Simulation summary

At the RPBE level, the (110) surface of HfZrO$_{4}$ (HZO) in I4$_{1}$/a (7.1 Å slab) (remark: doubtful: it includes the strain energy of another functional's geometry) shows a surface energy of 0.70 J m⁻².
According to PBE+D3(BJ), a nanosheet of PtS$_{2}$ (platinum disulfide) in P-3m1 (1L nanosheet) has an ionisation energy of 6.34 eV.
According to vdW-DF-cx, CaPd$_{2}$P$_{2}$ (calcium palladium phosphide) in I4/mmm has a DOS within ~0.4 eV of E$_{F}$ of 0.381 states/eV per atom.
According to LDA, the (11-20) surface of InAl$_{2}$P$_{3}$ (indium aluminum phosphide) in P3m1 (8.0 Å slab) has an electron affinity of 4.40 eV.
Experiment gives bulk B2O3 (amorphous) an optical gap of 7.2 eV (UV absorption edge). At the r2SCAN level, a sheet of B2O3 in R-3c (2 layers) shows a calculated E$_{gap}$ of 5.84 eV.
At the WC level, AlGa$_{3}$O$_{6}$ (aluminum gallium oxide) in Cm shows a formation energy per atom of -2.30 eV/atom.
According to r2SCAN, Au in Fm-3m has a DOS within ~0.2 eV of E$_{F}$ of 0.270 states/eV per atom and an average Fermi velocity of 14.27 10⁵ m/s.
At the PBE level, the (001) surface of tetragonal scheelite BiVO4 in I41/a (5.8 Å film) shows an ionisation energy of 7.03 eV.